First-principles data

Q: What does r2SCAN give for nitryl chloride (NO₂Cl) [Pmmn]?
A: The electric field gradient Vzz at the Cl site is 44.93 10²¹ V/m², the chlorine quadrupole asymmetry parameter is 0.14, the ³⁵Cl nuclear quadrupole resonance frequency is 44.53 MHz and the CQ(³⁵Cl) is 88.76 MHz.

Task: estimate the r2SCAN result for GaBrCl₂ [C2/m].
Answer: electric field gradient Vzz at the Cl site 21.42 10²¹ V/m², chlorine quadrupole asymmetry parameter 0.05, ³⁵Cl nuclear quadrupole resonance frequency 21.17 MHz and CQ(³⁵Cl) 42.31 MHz

Task: estimate the r2SCAN+D4 result for diselenium dichloride (Se₂Cl₂) [Pbcn].
Answer: electric field gradient Vzz at the Cl site 33.56 10²¹ V/m², chlorine quadrupole asymmetry parameter 0.10, ³⁵Cl nuclear quadrupole resonance frequency 33.20 MHz and CQ(³⁵Cl) 66.30 MHz